Calculated properties

According to DFT-LDA, an α-In2Se3-type Ga2SSe2 monolayer ordered S-Ga-Se-Ga-Se upward (vs. polar structure (tetrahedral metal below), AbCaB phase with octahedral metals and centred middle anion, lattice relaxed separately) (remark: not checked against measurements; the gap closes away from the polar form, so it's sensitive to the k-mesh) has an energy difference ΔE with respect to the polar phase of 222.61 meV per 5-atom cell.
At the rev-vdW-DF2 on r²SCAN+rVV10 geometries level, one Nb atom on free-standing monolayer 1H-MoS2 with Nb in place of one Mo (remark: the same calculation in r2SCAN+rVV10 missed its lab check; a lower state that displaces an atom of the sheet isn't counted) shows a −ΔE_ads at the most stable site, relative to the free atom of 4.17 eV and a ΔE at the most stable site, relative to an adatom on the defect-free sheet of -1.20 eV.
According to HSE06 ΔSCF on r²SCAN geometries, an O atom (neighbours Ga at 1.79 Å (which has 4 O), Zn at 1.97 Å (4 O), In at 2.06 Å (5 O); 2.7 Å from the defect) at an O vacancy (charge +2; the missing O was bonded to 2 Ga and 1 Zn; nearest metals Zn at 2.6 Å, Ga at 2.9 Å, Ga at 3.0 Å, Zn at 3.1 Å and Zn at 3.2 Å) in amorphous In-Ga-Zn oxide (In:Ga:Zn = 1:1:2) (remark: not checked against measurements; a learned potential made the glass; includes a lasting rearrangement of the glass; without the cell's charged background, about 0.2 eV higher per unit of positive charge) has a ΔBE(O 1s) relative to the O mean in the defect-free film of 0.95 eV.
At the GGA-PBEsol level, layered hexagonal phase of AlN containing magnesium at 16.7% and zirconium at 16.7% of the cation sites, constrained to stay flat (+1% biaxial strain relative to the wurtzite phase's (0001) plane, one Al32Mg8Zr8N48 SQS cell) (remark: not checked against measurements) shows a film energy relative to the wurtzite-type film of 159.7 meV per formula unit.
At the GGA-PBEsol level, N diffusion along the coincidence interface of Mo(001) with TiN(001) (8:9 lattice match, 45° rotation, strains of -0.7% and -0.7% in TiN) (remark: the same calculation in r2SCAN missed its lab check; an idealized interface) shows an E_m of interstitial N along [010] of 1.32 eV and an E_m of interstitial N along [-100] of 1.32 eV.
According to harmonic transition-state theory on RPBE//rev-vdW-DF2, the reaction Ir(C2H4)2(Cp)* → Ir(cyclo[CCHCHCHCH])(C2H4)2* + H* on Ir(111) precovered with 5.6 NH per nm² (cell cross-section 1.61 nm^2) (remark: counts from the reactant's rearranged layer; the search may have missed a lower arrangement of the layer; may be too fast, as any rise to the separated fragments isn't counted) has a decadic logarithm of the reactive sticking coefficient at 300 °C in the absence of blocking by the layer of -17.3.
According to r²SCAN with semicore states, an In atom (bonded to 5 O at 2.05 to 2.28 Å) in amorphous In-Zn oxide (In:Zn = 2:1) (defect-free, quenched sample 3) (remark: such values missed their lab check, which had only other elements; a learned potential made the glass) has a ¹¹⁵In NQCC (C_Q) of -204 MHz.
At the HSE06 band edges on the r²SCAN+rVV10 line-up level, a PbTiO3(001) thin-film capacitor (polar tetragonal P4mm phase) with Co-terminated CoAl(001) electrodes at zero bias (short circuit) (film 16 cation planes thick, bottom/top terminal layers TiO2/PbO, CsCl-type CoAl electrodes adopting the film's in-plane lattice parameter, abrupt, single-domain, polarization directed toward the upper interface) (remark: this method missed its lab check; carriers spilled into the film in r2SCAN+rVV10, so barriers and fields reflect a pinned band edge, not the interface) shows an n-type SBH (polarization away from the interface) of 1.34 eV, a Φ_n (P pointing toward the interface) of 0.27 eV, a p-type SBH (polarization away from the interface) of 1.55 eV and a p-type SBH (polarization into the interface) of 2.63 eV.